We ran optB88-vdW on an ultrathin sheet of monoclinic tellurium(VI) oxide (C2/m, monoclinic) (N = 3 layers) and found that its electron affinity is 6.8 eV.
We ran MS-B86bl on neutral silicon on the palladium site in tetragonal Pd1 Si2 Ti2 (P4/mbm, tetragonal) (30 atoms/cell) and found that its density of states within about 0.4 eV of the Fermi energy is 0.579 states/eV per atom.
When RaSnF6 (R-3) is calculated with GGA-PBEsol, the Voigt–Reuss–Hill shear modulus is 21.84 GPa, the aggregate Young's modulus Y (VRH) is 53.57 GPa, the C11 is 63.64 GPa, the C12 is 13.52 GPa and the C13 is 11.79 GPa.
When substitutional aluminum on the silicon site (site 1 of 6) in triclinic C4 Ge3 Si6 Sn1 (P1, triclinic) (substituted fraction x = 1/18) is calculated with r²SCAN, the density of states within about 0.4 eV of the Fermi energy is 0.101 states/eV per atom.
We ran N12 on neutral carbon at an interstitial site in hexagonal P3 V5 (P63/mcm, hexagonal) (32 atoms/cell) and found that its density of states within about 0.4 eV of the Fermi energy is 0.923 states/eV per atom.
We ran SevenNet-0 (machine-learned potential) on monoclinic Cu1 Nb1 O3 (P21/c, monoclinic) and found that its Voigt–Reuss–Hill shear modulus is 39.25 GPa, its aggregate Young's modulus Y (VRH) is 108.7 GPa, its Poisson's ratio (Voigt–Reuss–Hill average) is 0.385, its longitudinal wave speed cL in a polycrystal is 5.961 km/s, its isotropic aggregate VS is 2.582 km/s and its elastic-constant Debye temperature TD is 384.4 K.
When a neutral W-on-Ti antisite (next to 8 Ti and 6 W) in Ti3W5 (C2/m) (24-atom cell, W-rich) is calculated with HSE (remark: doubtful: it includes the strain energy of another functional's geometry), the formation energy is -0.2 eV.
When substitutional tin on the indium site (site 2 of 5) in tetragonal In7 Mg1 Sr2 (P-4m2, tetragonal) (substituted fraction x = 1/28) is calculated with r2SCAN+SOC, the density of states within about 0.4 eV of the Fermi energy is 0.273 states/eV per atom.
We ran HSE on monoclinic Ag2 Sc2 Se5 Sr2 Te1 (Cm, monoclinic) and found that its strong-absorption onset (α = 10 μm⁻¹) is 2.830 eV, its reflectivity at 589 nm is 25.27 %, its refractive index at 589 nm is 3.019, its Im(ñ) at 589 nm is 0.079, its refractive index at 193 nm is 2.135 and its Im(ñ) at 193 nm is 1.607.
When neutral phosphorus on the aluminum site (site 2 of 3) in rhombohedral Al3 Ga1 P1 Sb3 (R3m, rhombohedral) (32 atoms/cell) is calculated with GGA-PBEsol, the density of states within about 0.4 eV of the Fermi energy is 0.120 states/eV per atom.
When substitutional lead on the titanium site (site 1 of 4) in rhombohedral Hf1 N7 Ti4 Zr2 (R3m, rhombohedral) (Pb doping level: 25%) is calculated with vdW-DF-cx, the density of states within about 0.4 eV of the Fermi energy is 0.278 states/eV per atom.
We ran HSE on the (001) surface of Mg8Rh2Au (C2/m) (6.2 Å film) (remark: doubtful: it includes the strain energy of another functional's geometry) and found that its E_surf is 1.1 J/m2.
We ran r²SCAN on a (100) slab of tetragonal Ir2 Ni1 O6 (P42/mnm, tetragonal) (8.9-Å-thick slab) (remark: doubtful) and found that its workfunction is 6.4 eV.
When a neutral Au-on-Pd antisite in Pd2AuZn3 (P4/mmm) (24-atom cell, from the pure elements) is calculated with DFT-LDA (remark: doubtful: it includes the strain energy of another functional's geometry), the formation energy is 0.6 eV.
When tetragonal Si2 Zr3 (P4/mbm, tetragonal) is calculated with vdW-DF, the density of states within about 0.4 eV of the Fermi energy is 0.723 states/eV per atom.
We ran r²SCAN on neutral hydrogen at an interstitial site in hexagonal iridium monoboride (P63/mmc, hexagonal) (32 atoms/cell) and found that its density of states within about 0.4 eV of the Fermi energy is 0.173 states/eV per atom.